At the WC level, oxygen-site bromine (site 2 of 2) in MgSiO3 post-perovskite (Cmcm) (1/36 substitution) (remark: doubtful: it includes the strain energy of another functional's geometry) shows a substitution energy of 9.92 eV. According to PBEsol, Sb substituting for Te (4-fold site) in Sc2Te3 (P-1) (1 in 18) has a calculated gap between filled and empty levels of 0.000 eV. According to r²SCAN, a neutral fluorine vacancy defect in kononovite (NaMgSO4F) (cell size N_atoms = 32) has a largest shift of a host atom of 0.084 Å. At the r²SCAN+SOC level, Ta5W4Cu(110) (P4/mmm) (9.1 Å thick) shows a density of states within about 0.2 eV of the Fermi level of 0.826 states/eV per atom. According to PET-OMat-S (machine-learned potential), Ru4Pd2Ni2Si7Ge (Cm) has a shear modulus (Hill average) of 80.15 GPa, a Young's modulus (Hill average) of 207.7 GPa, a highest zone-centre vibration of the computed cell of 419.1 cm⁻¹, an energy of mixing from Ru2PdNiGe4 and Ru2PdNiSi4 in the Pm structure of 6.418 meV/atom, a Poisson's ratio (Hill average) of 0.296 and a longitudinal speed of sound in a polycrystal of 6.052 km/s. At the BLYP level, AgAlO2 (I-42d) shows a calculated band gap of 0.87 eV. Experiment gives AgAlO2 (orthorhombic β, Pna21) a band gap of 2.95 eV. According to PBEsol, Rb2PdSe2 (Immm) has a volume of 28.6 Å³ per atom. According to LDA, the (010) surface of Ag2SiSeTe2 (Cmc21) (3.7 Å film) has an ionization energy of 5.48 eV. According to r²SCAN+D3(BJ), alpha-MgCl2 has an electron effective mass of 0.38 electron masses. According to r²SCAN, a neutral Nb vacancy (next to 13 Nb and 1 Rh) in Nb8Rh (I4/mmm) (27-atom cell, Rh-rich) has a formation energy of 2.95 eV. According to PBEsol, phosphorus-site germanium in In2Al2PSb3 (P-4m2) (1/4 substitution) has a calculated widest gap near the Fermi level of 0.378 eV and a calculated gap between filled and empty levels of 0.000 eV. At the PET-MAD-S 1.6 (machine-learned potential) level, TaNb3W3 (Cmcm) shows a volume of 17.1 Å³ per atom.